According to PBEsol, RuIrCo (P3m1) (-2.25% biaxial strain in the (0001) plane, other dimensions held) has a net moment of 0.00 μB/atom.
According to HSE06, FeSeO4 (Cmcm) (remark: not the ground state) has a net moment of 0.33 μB/atom.